Calculated properties

rhombohedral AmIS in R-3m by r²SCAN+rVV10 → magnetization 0.72 T
orthorhombic CeGa in Cmcm by r²SCAN → magnetization 0.27 T, spin polarization of the density of states at the Fermi level 58 %